Calculated properties

a-InGaZnO4 cooled at a rate of 3 × 10¹² K/s, O atom (bonded to 1 In and 2 Ga; 2.93 Å from the defect) at interstitial H (charge -1; as H on metal; nearest metals Zn at 1.7 Å, Zn at 1.9 Å, In at 2.2 Å, Ga at 2.7 Å and Ga at 3.1 Å) / LAK on r²SCAN geometries (remark: such values missed their lab check; a learned potential made the glass; usually not the lowest form at this charge; includes a lasting rearrangement of the glass) / ¹⁷O C_Q 5.32 MHz